1. zinc metastannate in C2/m, No. 12, (100) face, 6.3 Å thick film: PBEsol CBM depth below vacuum 5.71 eV
2. β-Ge3N4 in P63/m, C substituting for N (site 2 of 2), 1 in 16: SevenNet-0 (machine-learned potential) ΔE_sub 2.31 eV
3. zirconium germanate in I4̄m2, No. 119, (100) face, 3.9 Å thick film: PBE mean nearest-neighbor separation 1.880 angstrom, slab thickness d between the centres of the outermost atoms 3.087 angstrom, smallest interatomic separation 1.817 angstrom
4. ordered Sn₀.₂₅Si₀.₇₅O₂ in Cmmm, No. 65, neutral missing O atom (next to 3 Si), 24-atom supercell, referenced to the pure elements: PBE (remark: doubtful: it includes the strain energy of another functional's geometry) formation enthalpy 5.89 eV
5. TiPt8 in I4/mmm: rev-vdW-DF2 density of states within about 0.2 eV of the Fermi energy 0.955 states/eV per atom
6. ordered K₀.₂₅Rb₀.₇₅Bi₂ in P4̄m2, No. 115: PBEsol density of states within about 0.4 eV of the Fermi energy 0.531 states/eV per atom, energy of mixing ΔE_mix (reference states: KBi₂ and RbBi₂, both in space group Fd3̄m) 0.571 meV/atom
7. ordered ScTa₀.₅Nb₀.₅O₄ in P2, No. 3: PBE a-axis lattice constant 4.837 angstrom, b lattice parameter 5.750 angstrom, cell length c 5.137 angstrom, calculated density 5.717 g/cm3, mean nearest-neighbor separation 1.959 angstrom, lattice angle β of the conventional cell 91.19 degrees
8. ordered Sn₀.₇₅Ge₀.₂₅O₂ in Immm, No. 71: LDA calculated largest spacing between adjacent energy levels near the Fermi level 1.163 eV, calculated gap between the highest occupied and lowest unoccupied levels 1.163 eV
9. wurtzite Si₀.₅Ge₀.₅, (101̄0) face, H-passivated thin film, t = 16.9 Å: HSE06@PBE ionization potential 4.64 eV
10. double perovskite Sr2AlTaO6 in Fm-3m, neutral Al-on-Ta antisite, 40-atom cell: PBE avg. 1NN radial relaxation around the defect (+ outward, − inward) -0.034 angstrom, largest displacement magnitude among host-lattice atoms 0.079 angstrom
11. Ga3N2As in Imm2, (100) surface, 5.1 Å film: PBEsol mean nearest-neighbor separation 1.989 angstrom, slab thickness d between the centres of the outermost atoms 4.481 angstrom, smallest interatomic separation 1.869 angstrom
12. scandium aluminate in R3c, No. 161, (112̄0) face, 10.2 Å thick film: PBEsol CBM depth below vacuum 2.88 eV
13. B3 magnesium oxide, Li atom occupying a Mg lattice site, site fraction 1/16: SCAN net spin magnetisation per cell 1 μ_B, largest single-site spin moment (m_max) 0.163 μ_B
14. ordered In₀.₆Al₀.₂Ga₀.₂P in Cm, No. 8, (010) face, 6.0 Å thick film: r2SCAN+rVV10 ionization potential 5.59 eV
15. orthorhombic ZnGeN2 in Pna21, (100) surface, 13.5 Å film: HSE06@PBE calculated minimum direct band gap 2.419 eV; vs measured: bulk ZnGeN2 (orthorhombic, Pna21): band gap 3.3 eV
16. Na2LiN3O6 in Imm2, (010) surface, 10.3 Å film: PBEsol ionization potential 5.18 eV